Q: What does HSE06, as a correction to r2SCAN+rVV10 give for orthorhombic CaSn2O3(010) (#62)?
A: The HSE06 ionization potential is 5.15 eV and the EA (HSE06) is 3.04 eV.